Calculated properties

HSE06@PBE gives a neutral Sn vacancy in a sheet of barium tetrafluorostannate (24-atom simulation cell) a conduction band minimum below the vacuum level of 3.7 eV. SevenNet-l3i5+D3(BJ) (machine-learned potential) gives a neutral Ti self-interstitial in tetragonal Hf<sub>2</sub>O<sub>8</sub>TiZr (P-42m, No. 111) (24-atom supercell, elemental reference states) a formation enthalpy of 2.0 eV. r2SCAN+D3(BJ) predicts that the rhombohedral Al<sub>2</sub>CS (11-20) surface (R3m, No. 160) (6.9-Å-thick slab) has a theoretical band-gap energy of 1.4 eV. PBEsol predicts that the (010) surface of gamma-TeO2 (P212121) (10.2 Å film) (remark: doubtful: it includes the strain energy of another functional's geometry) has a surface energy σ of 0.4 J m⁻². PBEsol predicts that monoclinic CaMgSe<sub>8</sub>Sn<sub>2</sub>Zn<sub>2</sub> (C2, No. 5) has an orientationally averaged effective hole mass (harmonic average) of 0.585 m₀. PBE predicts that a neutral V vacancy in CaCl2-type VO2 (Pnnm) (24-atom cell) has an average DOS within approximately ±0.4 eV of the Fermi level of 0.308 states/eV per atom, a spin polarization near E<sub>F</sub> of 63.51 %, a cell spin magnetic moment of 2.996 μ_B and a largest atomic spin magnetic moment of 0.972 μ_B. LDA gives an atomically thin sheet of NbS<sub>8</sub>Ta<sub>3</sub> (remark: doubtful: it includes the strain energy of another functional's geometry) a mixing enthalpy ΔH<sub>mix</sub> with respect to TaS<sub>2</sub> and NbS<sub>2</sub> in the same 2D structure of -1.652 meV atom⁻¹. MS2 gives rhombohedral AlIn<sub>3</sub>NSb<sub>3</sub> (R3m, No. 160) (remark: doubtful: it includes the strain energy of another functional's geometry) a mixing enthalpy with respect to P-43m In<sub>4</sub>Sb<sub>3</sub>N and P-43m Al<sub>4</sub>Sb<sub>3</sub>N of -17.59 meV atom⁻¹. PBEsol predicts that orthorhombic BrCd<sub>3</sub>Cl<sub>3</sub>F<sub>2</sub> (Fmm2, No. 42) has a formation enthalpy of -1.3 eV atom⁻¹. PBE predicts that the orthorhombic CoMnP (010) surface (Pnma, No. 62) (5.2-Å-thick slab) has an electron work function of 4.6 eV. optB88-vdW gives a neutral Ti self-interstitial in hexagonal Se<sub>4</sub>TaTi (P-6m2, No. 187) (24-atom supercell, elemental reference states) (remark: doubtful: it includes the strain energy of another functional's geometry) a formation enthalpy of -1.9 eV. PBEsol predicts that the monoclinic Hf<sub>2</sub>N<sub>2</sub>O (100) surface (C2/m, No. 12) (17.8-Å-thick slab) has a mean nearest-neighbor separation of 2.091 Å, a separation of the film's two opposite outermost atomic planes of 16.34 Å and a min. internuclear distance of 1.967 Å.